Ta3Nb4VC5N3 (Cm) | r2SCAN+SOC (remark: doubtful: it includes the strain energy of another functional's geometry) | energy of mixing from Ta3Nb4VN8 and Ta3Nb4VC8 in the Cm structure -14.14 meV/atom